Computed values

r²SCAN run on NiAs-type SnCu, Sc at the Sn position (Sc_Sn), 1/16 substitution finished: lattice constant a = 4.141 Å, lattice constant c = 5.003 Å, mean distance from the doped site to its 6 nearest neighbours = 2.759 Å, change in volume per atom = -0.316 %
r²SCAN run on ordered ZnSe0.375Te0.625 (P3m1, No. 156), P at the Te position (P_Te) (site 5 of 5), 1/15 substitution finished: lattice constant a = 4.167 Å, lattice constant c = 27.59 Å, mean distance from the doped site to its 4 nearest neighbours = 2.314 Å, change in volume per atom = -1.684 %
GGA-PBEsol run on Ba8AuN2 (P-1, No. 2), C at the N position (C_N), 1/6 substitution finished: lattice constant a = 7.294 Å, lattice constant b = 9.228 Å, lattice constant c = 9.257 Å, mean distance from the doped site to its 4 nearest neighbours = 2.531 Å, change in volume per atom = -0.124 %
r²SCAN run on YZr2N3 (P-3m1) finished: lattice constant a = 3.301 Å, lattice constant c = 8.122 Å
r²SCAN run on ordered CdS0.75Se0.25 (P-4m2, No. 115), Bi at the Cd position (Bi_Cd) (next to 2 S and 2 Se), 1/16 substitution finished: lattice constant a = 4.216 Å, lattice constant c = 12.04 Å, mean distance from the doped site to its 4 nearest neighbours = 2.828 Å, change in volume per atom = 2.039 %
r²SCAN run on ZnGeAs2 (P-4m2), In substituting for Ge, 1 in 8 finished: lattice constant a = 3.998 Å, lattice constant c = 5.707 Å, mean distance from the doped site to its 4 nearest neighbours = 2.620 Å, change in volume per atom = 1.248 %
r²SCAN run on ZnAs2 (P21/c), Ni substituting for Zn (site 1 of 2), 1 in 8 finished: lattice constant a = 9.322 Å, lattice constant b = 7.708 Å, lattice constant c = 7.784 Å, mean distance from the doped site to its 4 nearest neighbours = 2.304 Å, change in volume per atom = -1.988 %
GGA-PBEsol run on Co2AuSn (Pmmm, No. 47), In at the Au position (In_Au), biaxial ε_∥ = +1% on (100) ≡ {110}_tet, 12.5% In finished: lattice constant a = 3.556 Å, lattice constant b = 3.974 Å, lattice constant c = 4.033 Å, mean distance from the doped site to its 12 nearest neighbours = 2.746 Å, change in volume per atom = 0.450 %
GGA-PBEsol run on VPd3, (111)-oriented film, thickness ≈ 11 Å finished: lattice constant a = 5.428 Å, mean distance to the nearest neighbour = 2.612 Å, height between the outermost atoms = 8.857 Å
r²SCAN run on CaCu2O3 (Pmmn, No. 59), Pb at the Cu position (Pb_Cu), 1/16 substitution (remark: doubtful: the k-mesh, or the interpolation on it, may be too coarse) finished: lattice constant a = 4.110 Å, lattice constant b = 10.26 Å, lattice constant c = 3.557 Å
r²SCAN run on ZnSnBi2 (I-42d) finished: lattice constant a = 6.511 Å, lattice constant c = 13.10 Å
r²SCAN run on cubic Mg2Si, Pb at the Mg position (Pb_Mg), 1/16 substitution finished: lattice constant a = 6.385 Å, mean distance from the doped site to its 4 nearest neighbours = 2.860 Å, change in volume per atom = 2.759 %
r²SCAN run on LiBC4N4 (P-43m, No. 215), Si at the B position (Si_B), 1/4 substitution finished: lattice constant a = 5.558 Å, mean distance from the doped site to its 4 nearest neighbours = 1.821 Å, change in volume per atom = 3.752 %
r²SCAN run on rocksalt CdSe, Re at the Cd position (Re_Cd), 1/16 substitution finished: lattice constant a = 5.678 Å, mean distance from the doped site to its 6 nearest neighbours = 2.587 Å, change in volume per atom = -0.416 %
r²SCAN run on Sn3PtS6Te2 (Cm, No. 8), Al at the Sn position (Al_Sn) (next to 4 S and 2 Te), 1/12 substitution finished: lattice constant a = 12.79 Å, lattice constant b = 7.650 Å, lattice constant c = 7.417 Å, mean distance from the doped site to its 6 nearest neighbours = 2.574 Å, change in volume per atom = -1.876 %
r²SCAN run on Ga4Al4NP7 (P1), Pb substituting for Ga (site 3 of 4), 1 in 8 finished: lattice constant a = 3.853 Å, lattice constant b = 6.587 Å, lattice constant c = 12.58 Å, mean distance from the doped site to its 4 nearest neighbours = 2.587 Å, change in volume per atom = 2.777 %